r2SCAN+rVV10 run on Ir6 adsorbed on the fluorinated α-Al₂O₃(0001) surface with 15.3 bridging F atoms per nm², most favorable stacked or standing-up configuration finished: shortest Ir-Ir distance within the cluster = 2.30 Å, shortest distance to a surface F atom = 2.53 Å, net Bader charge on the cluster = 0.06 e, net Hirshfeld spin moment on the cluster = 5.8 μB, adhesion energy against the free cluster frozen in this shape (positive if bound) = 0.62 eV